Relaxed structures from a DFT study of interstitial Ag at the Te core of the Frank partial of interstitial type in CdTe (F-43m)

They can include metastable forms and reference structures, such as a clean host or a free molecule. Learned potentials proposed many of the starting structures, and made any amorphous part.

The defect in the dipole's cell (AgCd312Te312, charge +3), relaxed in r2SCAN:
625
Lattice="24.1519 -24.6526 0.0031 23.9229 24.6526 -0.1369 0 0 18.5481" pbc="T T T"
Cd 38.878 -4.845 -0.056
Te 33.528 3.337 -0.101
Cd 14.689 8.781 -0.067
Cd 28.08 15.629 -0.12
Te 28.076 18.466 -0.112
Te 25.294 -19.404 -0.01
Cd 27.93 -18.43 -0.006
Te 27.927 -15.614 -0.031
Cd 30.618 -14.775 -0.033
Te 14.685 -12.522 -0.003
Te 9.502 -9.466 0.008
Cd 12.041 -8.135 0.008
Te 12.22 -5.304 0.015
Cd 6.764 -5.107 0.039
Te 6.693 -2.283 0.028
Cd 4.039 -1.367 0.027
Cd 17.032 0.332 -0.05
Te 17.023 3.34 -0.035
Cd 25.511 -22.221 0.066
Te 3.996 1.449 0.118
Cd 11.796 5.809 0.267
Cd 37.104 -0.251 0.728
Cd 40.565 -1.43 2.143
Cd 13.44 -0.908 2.116
Cd 34.557 8.699 2.133
Te 34.685 -12.304 2.239
Te 37.43 -9.033 2.241
Te 29.347 -8.123 2.249
Cd 32.09 -7.411 2.231
Te 40.241 -5.797 2.229
Cd 43.011 -5.189 2.205
Te 16.006 -4.655 2.221
Te 32.106 -4.535 2.242
Te 24.034 -4.229 2.241
Cd 26.738 -3.318 2.239
Te 43.158 -2.38 2.194
Cd 7.976 -1.127 2.21
Te 18.54 -0.506 2.235
Te 26.779 -0.463 2.223
Cd 21.237 0.479 2.228
Cd 29.494 0.452 2.216
Te 40.487 1.368 2.196
Cd 45.529 2.395 2.165
Te 21.19 3.338 2.224
Te 29.443 3.307 2.22
Te 12.841 4.095 2.178
Cd 23.923 4.235 2.225
Cd 32.119 4.304 2.234
Cd 15.614 4.601 2.182
Te 37.389 4.556 2.22
Cd 39.975 5.792 2.187
Te 23.97 7.083 2.22
Te 32.106 7.193 2.198
Te 15.847 7.517 2.227
Cd 26.671 8.026 2.217
Cd 18.6 8.23 2.221
Cd 10.516 9.536 2.236
Te 26.73 10.872 2.209
Te 18.648 11.089 2.226
Te 34.689 11.539 2.169
Cd 21.382 11.864 2.215
Cd 29.394 11.898 2.201
Cd 13.345 12.747 2.232
Te 21.415 14.702 2.211
Te 29.454 14.75 2.198
Cd 24.108 15.601 2.202
Cd 16.088 16.027 2.218
Cd 32.037 15.961 2.198
Te 24.104 18.434 2.197
Cd 26.757 19.42 2.202
Cd 24.108 23.231 2.192
Te 24.238 -23.251 2.349
Te 21.387 -19.448 2.305
Cd 24.017 -18.425 2.309
Te 16.004 -16.053 2.317
Te 31.926 -15.764 2.272
Te 23.958 -15.601 2.293
Cd 18.604 -14.88 2.298
Cd 26.618 -14.644 2.285
Te 18.648 -12.05 2.287
Te 26.627 -11.815 2.27
Cd 13.286 -11.735 2.31
Cd 29.328 -10.962 2.258
Cd 21.266 -10.919 2.277
Te 13.429 -8.896 2.334
Te 21.313 -8.072 2.264
Cd 15.944 -7.518 2.262
Cd 23.984 -7.081 2.256
Te 8.215 -5.859 2.332
Cd 10.768 -4.573 2.299
Cd 34.894 -3.992 2.262
Cd 18.573 -3.392 2.261
Te 34.747 -1.003 2.304
Te 8.274 1.65 2.269
Cd 5.528 2.412 2.312
Te 5.065 5.208 2.293
Cd 7.717 6.072 2.297
Te 2.822 -2.397 2.352
Te 10.769 -1.738 2.469
Cd 37.745 1.844 2.666
Cd 11.837 5.69 4.236
Te 38.992 -2.077 4.409
Cd 36.795 -0.276 4.389
Cd 38.888 -4.893 4.548
Cd 44.401 -1.426 4.534
Te 22.663 -0.45 4.532
Cd 17.173 0.447 4.55
Cd 25.378 0.464 4.541
Te 44.332 1.379 4.503
Te 25.333 3.314 4.542
Te 17.017 3.376 4.47
Te 33.571 3.359 4.539
Cd 28.042 4.244 4.545
Cd 19.767 4.275 4.526
Te 41.398 5.064 4.495
Cd 35.856 5.19 4.523
Te 28.055 7.095 4.531
Te 19.876 7.15 4.54
Cd 22.604 8.02 4.539
Te 35.934 8.009 4.494
Cd 30.724 8.124 4.519
Te 11.855 8.469 4.509
Cd 14.677 8.77 4.52
Cd 38.485 9.321 4.488
Te 22.685 10.869 4.534
Te 30.766 10.989 4.517
Te 14.624 11.635 4.549
Cd 25.378 11.806 4.526
Cd 17.401 12.187 4.54
Cd 33.307 12.311 4.505
Te 25.429 14.649 4.521
Te 17.374 15.023 4.544
Cd 28.091 15.649 4.514
Cd 20.129 15.691 4.531
Te 20.13 18.513 4.532
Te 28.111 18.492 4.508
Cd 22.818 19.402 4.52
Te 22.862 22.23 4.515
Cd 25.603 -22.243 4.606
Te 25.308 -19.423 4.616
Cd 20.087 -18.507 4.625
Cd 27.943 -18.45 4.609
Te 19.998 -15.702 4.616
Te 27.925 -15.63 4.597
Cd 30.614 -14.788 4.579
Cd 22.632 -14.648 4.607
Te 14.689 -12.502 4.626
Te 30.624 -11.966 4.578
Te 22.629 -11.818 4.599
Cd 33.374 -11.323 4.571
Cd 17.251 -11.221 4.599
Cd 25.299 -10.849 4.586
Te 9.509 -9.496 4.648
Te 33.348 -8.477 4.564
Te 17.344 -8.374 4.574
Te 25.339 -8.009 4.578
Cd 36.129 -7.99 4.573
Cd 19.939 -7.174 4.584
Cd 28.042 -7.119 4.571
Te 36.067 -5.092 4.611
Cd 6.794 -5.048 4.623
Te 19.983 -4.31 4.562
Te 28.101 -4.265 4.564
Cd 14.665 -3.937 4.599
Cd 30.836 -3.458 4.57
Cd 22.657 -3.307 4.558
Te 6.818 -2.209 4.572
Cd 4.119 -1.372 4.642
Te 14.67 -1.04 4.601
Te 30.838 -0.558 4.563
Te 4.115 1.451 4.592
Cd 41.705 2.277 4.576
Te 9.067 5.175 4.603
Cd 12.032 -8.134 4.658
Te 12.131 -5.285 4.687
Cd 33.473 0.441 4.763
Cd 9.426 2.396 4.793
Ag 10.695 -1.719 5.111
Te 12.226 2.042 5.557
Cd 37.783 2.017 5.625
Cd 40.463 -1.358 6.691
Te 12.961 4.48 6.688
Cd 42.974 -5.173 6.841
Te 43.057 -2.355 6.824
Te 18.609 -0.502 6.838
Cd 12.945 -0.4 6.839
Te 40.28 1.405 6.828
Cd 45.59 2.401 6.8
Te 21.193 3.344 6.844
Cd 32.125 4.315 6.836
Te 37.375 4.506 6.801
Cd 15.901 4.566 6.794
Cd 39.932 5.8 6.774
Te 32.102 7.199 6.845
Cd 26.673 8.027 6.846
Cd 10.519 9.436 6.83
Te 26.728 10.873 6.845
Te 34.686 11.536 6.841
Cd 29.392 11.897 6.834
Te 21.41 14.687 6.847
Te 29.446 14.749 6.835
Cd 24.103 15.593 6.841
Cd 32.024 15.967 6.812
Te 24.114 18.428 6.835
Cd 26.769 19.413 6.821
Cd 24.148 23.233 6.812
Te 24.29 -23.249 6.904
Te 21.397 -19.446 6.939
Te 29.204 -19.438 6.934
Cd 24.022 -18.419 6.923
Te 15.992 -16.047 6.941
Te 31.911 -15.768 6.903
Te 23.964 -15.595 6.921
Cd 18.596 -14.88 6.93
Cd 26.623 -14.631 6.904
Te 34.687 -12.386 6.87
Te 18.636 -12.048 6.923
Te 26.636 -11.801 6.903
Cd 21.257 -10.923 6.917
Cd 29.337 -10.935 6.891
Te 37.427 -9.073 6.882
Te 21.304 -8.075 6.907
Te 29.381 -8.093 6.887
Cd 15.978 -7.601 6.919
Cd 32.128 -7.351 6.887
Cd 23.974 -7.081 6.894
Te 40.209 -5.787 6.886
Te 16.089 -4.739 6.89
Te 32.177 -4.468 6.883
Te 24.024 -4.23 6.884
Cd 34.931 -3.717 6.885
Cd 18.623 -3.393 6.885
Cd 26.728 -3.321 6.881
Te 2.86 -2.401 6.947
Cd 7.996 -1.279 6.933
Te 35.107 -0.749 6.884
Te 26.75 -0.465 6.88
Cd 29.457 0.442 6.884
Cd 21.301 0.486 6.855
Te 29.448 3.302 6.863
Cd 23.928 4.238 6.857
Cd 7.709 6.084 6.884
Te 23.971 7.086 6.858
Te 15.816 7.482 6.852
Cd 18.589 8.213 6.853
Cd 34.556 8.698 6.856
Te 18.631 11.069 6.858
Cd 21.369 11.849 6.851
Cd 13.337 12.71 6.872
Cd 16.078 16.034 6.864
Cd 13.294 -11.766 6.955
Te 13.441 -8.928 6.961
Te 8.168 -5.851 6.956
Cd 10.727 -4.599 7.037
Cd 5.295 2.402 6.97
Te 7.984 1.517 7.052
Te 10.668 -1.833 7.762
Te 14.761 -1.013 8.927
Cd 11.658 5.618 9.036
Te 39.07 -2.024 9.095
Cd 44.387 -1.409 9.121
Cd 33.57 0.43 9.142
Te 44.269 1.399 9.084
Cd 41.641 2.373 9.103
Te 17.063 3.365 9.141
Te 41.371 5.135 9.105
Te 35.989 7.85 9.132
Te 11.842 8.399 9.14
Cd 38.491 9.284 9.139
Cd 33.275 12.348 9.144
Te 20.129 18.508 9.146
Cd 22.813 19.416 9.144
Te 22.86 22.249 9.122
Cd 25.457 -22.227 9.247
Cd 20.088 -18.497 9.25
Cd 27.91 -18.428 9.23
Te 19.997 -15.692 9.248
Te 27.913 -15.613 9.227
Cd 30.602 -14.776 9.21
Cd 22.634 -14.649 9.237
Te 30.627 -11.958 9.207
Te 22.629 -11.819 9.233
Cd 33.393 -11.367 9.2
Cd 25.299 -10.849 9.219
Te 33.357 -8.508 9.197
Te 17.352 -8.4 9.25
Te 25.339 -8.008 9.211
Cd 36.13 -7.981 9.191
Cd 19.937 -7.172 9.23
Cd 28.04 -7.117 9.2
Te 36.064 -5.079 9.175
Cd 38.875 -4.852 9.222
Te 19.977 -4.304 9.217
Te 28.106 -4.262 9.197
Cd 14.664 -3.925 9.179
Cd 30.839 -3.449 9.193
Cd 22.654 -3.307 9.207
Te 6.71 -2.294 9.244
Te 30.896 -0.552 9.183
Te 22.639 -0.448 9.201
Cd 17.262 0.437 9.156
Cd 25.355 0.464 9.202
Te 3.929 1.417 9.228
Te 25.322 3.314 9.183
Te 33.529 3.335 9.177
Cd 28.035 4.246 9.176
Cd 19.822 4.282 9.17
Cd 35.872 4.98 9.16
Te 8.94 5.118 9.25
Te 28.041 7.095 9.17
Te 19.866 7.152 9.18
Cd 22.6 8.018 9.176
Cd 30.707 8.119 9.162
Cd 14.667 8.723 9.177
Te 22.672 10.865 9.174
Te 30.756 10.988 9.156
Te 14.607 11.589 9.192
Cd 25.369 11.792 9.166
Cd 17.384 12.158 9.176
Te 25.412 14.633 9.163
Te 17.367 14.995 9.174
Cd 28.074 15.624 9.156
Cd 20.119 15.684 9.162
Te 28.065 18.463 9.153
Te 25.277 -19.407 9.252
Te 14.684 -12.528 9.28
Cd 17.249 -11.249 9.255
Te 9.484 -9.471 9.28
Cd 12.049 -8.212 9.297
Te 12.194 -5.374 9.32
Cd 6.751 -5.118 9.283
Cd 4.046 -1.401 9.302
Cd 9.133 2.345 9.499
Cd 37.116 -0.266 10.031
Te 11.787 1.929 10.943
Cd 13.444 -0.532 11.295
Te 12.962 4.44 11.332
Cd 40.576 -1.432 11.417
Cd 45.507 2.389 11.41
Cd 34.557 8.699 11.412
Te 34.685 11.54 11.447
Te 31.911 -15.743 11.529
Cd 26.607 -14.641 11.546
Te 34.688 -12.441 11.51
Te 26.619 -11.813 11.539
Cd 29.32 -10.961 11.525
Te 37.414 -9.072 11.513
Te 21.312 -8.073 11.547
Te 29.344 -8.122 11.521
Cd 32.089 -7.415 11.512
Cd 23.983 -7.081 11.534
Te 40.236 -5.819 11.503
Cd 43.005 -5.197 11.478
Te 16.033 -4.685 11.526
Te 32.105 -4.539 11.518
Te 24.033 -4.229 11.524
Cd 34.892 -3.997 11.537
Cd 18.586 -3.393 11.531
Cd 26.737 -3.318 11.518
Te 43.168 -2.386 11.465
Te 18.524 -0.499 11.529
Te 26.775 -0.462 11.51
Cd 21.233 0.473 11.518
Cd 29.492 0.454 11.496
Te 40.518 1.367 11.469
Te 21.175 3.336 11.508
Te 29.441 3.308 11.498
Cd 23.916 4.23 11.503
Cd 32.118 4.304 11.51
Cd 15.933 4.55 11.48
Te 37.399 4.551 11.494
Cd 39.984 5.788 11.46
Te 23.962 7.078 11.495
Te 32.106 7.193 11.474
Te 15.796 7.453 11.507
Cd 26.665 8.021 11.491
Cd 18.573 8.201 11.503
Cd 10.548 9.367 11.515
Te 26.726 10.867 11.484
Te 18.614 11.056 11.501
Cd 21.352 11.845 11.492
Cd 29.389 11.896 11.476
Cd 13.326 12.708 11.508
Te 21.393 14.684 11.486
Te 29.449 14.748 11.474
Cd 24.087 15.591 11.477
Cd 16.072 16.003 11.493
Cd 32.029 15.97 11.475
Te 24.09 18.427 11.469
Cd 26.746 19.406 11.473
Cd 24.106 23.229 11.457
Te 24.215 -23.252 11.563
Te 21.37 -19.452 11.572
Te 29.155 -19.405 11.564
Cd 23.995 -18.422 11.569
Te 16.009 -16.057 11.595
Te 23.949 -15.6 11.56
Cd 18.61 -14.883 11.577
Te 18.649 -12.053 11.574
Cd 13.288 -11.748 11.599
Cd 21.267 -10.921 11.555
Te 13.431 -8.909 11.636
Cd 15.954 -7.548 11.554
Te 8.186 -5.847 11.601
Cd 10.763 -4.608 11.623
Te 2.82 -2.407 11.622
Cd 7.967 -1.369 11.566
Te 34.746 -1.007 11.581
Te 7.644 1.411 11.644
Cd 5.027 2.442 11.589
Cd 7.663 6.123 11.571
Te 10.793 -1.749 11.701
Cd 37.775 1.842 11.943
Te 38.996 -2.081 13.678
Cd 36.802 -0.273 13.661
Cd 30.595 -14.774 13.847
Te 30.624 -11.956 13.841
Cd 33.392 -11.367 13.821
Te 33.352 -8.512 13.827
Cd 36.126 -7.999 13.844
Cd 28.041 -7.121 13.846
Cd 38.888 -4.897 13.818
Te 19.972 -4.301 13.847
Te 28.101 -4.267 13.84
Cd 14.648 -3.831 13.841
Cd 30.835 -3.456 13.843
Cd 22.647 -3.307 13.839
Cd 44.406 -1.421 13.805
Te 14.527 -0.98 13.823
Te 30.841 -0.556 13.839
Te 22.637 -0.449 13.829
Cd 25.358 0.461 13.824
Te 44.368 1.385 13.786
Cd 41.738 2.275 13.849
Te 17 3.348 13.842
Te 25.32 3.311 13.822
Te 33.574 3.361 13.813
Cd 28.032 4.241 13.82
Cd 19.765 4.26 13.831
Te 41.402 5.059 13.771
Cd 35.865 5.186 13.798
Cd 11.673 5.355 13.839
Te 19.856 7.137 13.82
Te 28.052 7.093 13.805
Cd 22.589 8.009 13.813
Te 35.938 8.005 13.769
Cd 30.721 8.126 13.793
Te 11.817 8.227 13.805
Cd 14.611 8.703 13.837
Cd 38.49 9.318 13.768
Te 22.671 10.858 13.806
Te 30.766 10.992 13.791
Te 14.583 11.568 13.824
Cd 25.364 11.793 13.799
Cd 17.36 12.148 13.822
Cd 33.303 12.327 13.78
Te 25.411 14.635 13.793
Te 17.352 14.989 13.818
Cd 28.074 15.625 13.792
Cd 20.106 15.676 13.807
Te 20.124 18.501 13.805
Te 28.074 18.465 13.789
Cd 22.811 19.401 13.797
Te 22.869 22.233 13.789
Cd 25.395 -22.238 13.909
Te 25.261 -19.413 13.892
Cd 20.09 -18.509 13.903
Cd 27.891 -18.427 13.892
Te 20.003 -15.704 13.895
Te 27.906 -15.612 13.868
Cd 22.638 -14.651 13.886
Te 14.695 -12.506 13.912
Te 22.631 -11.821 13.875
Cd 17.253 -11.214 13.887
Cd 25.301 -10.852 13.863
Te 9.506 -9.478 13.924
Te 17.342 -8.367 13.878
Cd 12.02 -8.093 13.942
Te 25.34 -8.011 13.854
Cd 19.935 -7.165 13.863
Cd 6.764 -5.118 13.931
Te 36.067 -5.101 13.883
Te 6.768 -2.295 13.932
Cd 4.098 -1.395 13.931
Cd 17.084 0.378 13.856
Te 3.875 1.42 13.931
Te 8.886 5.111 13.878
Te 12.129 -5.247 13.993
Cd 33.476 0.444 14.038
Cd 8.815 2.295 14.001
Te 11.609 1.861 14.086
Cd 11.518 -1 14.303
Cd 37.804 2.013 14.904
Cd 40.465 -1.362 15.964
Te 34.691 -12.419 16.127
Cd 32.132 -7.354 16.14
Cd 42.976 -5.171 16.114
Te 32.18 -4.469 16.149
Te 43.062 -2.352 16.095
Cd 21.22 0.473 16.139
Te 40.305 1.404 16.097
Cd 45.574 2.4 16.124
Te 21.168 3.336 16.149
Te 29.447 3.302 16.134
Cd 23.905 4.229 16.139
Cd 32.124 4.318 16.107
Te 37.381 4.501 16.078
Cd 39.937 5.795 16.052
Te 23.965 7.078 16.128
Te 32.102 7.202 16.117
Cd 26.667 8.022 16.119
Cd 18.59 8.22 16.143
Cd 34.555 8.706 16.124
Cd 10.536 9.387 16.084
Te 26.727 10.868 16.115
Te 18.632 11.074 16.134
Te 34.687 11.544 16.11
Cd 21.37 11.851 16.126
Cd 29.391 11.896 16.109
Cd 13.333 12.709 16.148
Te 21.408 14.688 16.119
Te 29.449 14.748 16.108
Cd 24.1 15.594 16.115
Cd 16.077 16.033 16.137
Cd 32.027 15.973 16.101
Te 24.109 18.429 16.113
Cd 26.765 19.411 16.114
Cd 24.135 23.238 16.098
Te 21.391 -19.446 16.224
Te 29.176 -19.396 16.208
Cd 24.014 -18.414 16.221
Te 15.999 -16.052 16.217
Te 31.903 -15.716 16.169
Te 23.968 -15.592 16.205
Cd 18.602 -14.88 16.209
Cd 26.628 -14.631 16.199
Te 18.642 -12.048 16.204
Te 26.64 -11.801 16.18
Cd 13.29 -11.741 16.228
Cd 21.261 -10.921 16.194
Cd 29.342 -10.939 16.165
Te 37.426 -9.075 16.153
Te 13.435 -8.904 16.235
Te 21.305 -8.073 16.182
Te 29.385 -8.095 16.158
Cd 15.953 -7.529 16.198
Cd 23.975 -7.083 16.17
Te 40.21 -5.787 16.157
Te 16.034 -4.673 16.162
Te 24.021 -4.232 16.161
Cd 34.934 -3.717 16.156
Cd 18.581 -3.378 16.161
Cd 26.725 -3.323 16.156
Te 2.842 -2.403 16.247
Te 35.113 -0.747 16.157
Te 18.521 -0.496 16.161
Te 26.747 -0.467 16.151
Cd 29.454 0.442 16.157
Cd 15.896 4.566 16.213
Cd 7.683 6.149 16.2
Te 15.819 7.497 16.152
Te 24.273 -23.245 16.286
Te 8.178 -5.847 16.258
Cd 10.693 -4.475 16.326
Cd 8.063 -1.403 16.264
Te 7.648 1.401 16.334
Cd 5.047 2.451 16.267
Te 12.967 4.668 16.375
Te 10.765 -1.696 16.823
Te 12.016 2.108 16.951
Te 14.496 -0.864 18.169
Cd 9.361 2.498 18.246
Cd 33.391 -11.345 18.434
Te 36.067 -5.071 18.447
Cd 14.652 -3.7 18.439
Te 39.065 -2.017 18.364
Cd 44.382 -1.408 18.4
Cd 33.57 0.433 18.414
Te 44.258 1.4 18.401
Cd 41.632 2.374 18.391
Cd 28.035 4.246 18.448
Cd 35.87 4.985 18.43
Te 41.372 5.136 18.387
Te 28.041 7.096 18.441
Te 35.988 7.855 18.399
Cd 22.6 8.014 18.448
Cd 30.707 8.122 18.434
Cd 38.49 9.29 18.407
Te 22.68 10.864 18.444
Te 30.76 10.99 18.428
Cd 25.374 11.793 18.436
Cd 33.28 12.353 18.416
Te 25.42 14.635 18.432
Te 17.385 15.025 18.448
Cd 20.138 15.7 18.437
Te 20.135 18.521 18.42
Cd 22.819 19.422 18.426
Te 22.853 22.253 18.41
Cd 20.09 -18.498 18.537
Te 20.002 -15.693 18.527
Cd 22.639 -14.649 18.522
Te 30.631 -11.955 18.484
Te 22.636 -11.819 18.509
Cd 17.244 -11.228 18.522
Cd 25.306 -10.85 18.498
Te 33.358 -8.489 18.456
Te 17.342 -8.378 18.51
Te 25.344 -8.01 18.485
Cd 36.134 -7.972 18.462
Cd 19.931 -7.162 18.499
Cd 28.046 -7.12 18.473
Te 19.96 -4.299 18.486
Te 28.109 -4.264 18.468
Cd 30.842 -3.451 18.461
Cd 22.637 -3.309 18.478
Te 30.898 -0.553 18.451
Te 22.627 -0.451 18.458
Cd 25.342 0.461 18.468
Te 25.323 3.312 18.453
Cd 19.75 4.266 18.471
Te 9.036 5.255 18.494
Te 19.873 7.145 18.454
Te 11.854 8.559 18.476
Te 14.637 11.649 18.466
Cd 17.414 12.191 18.457
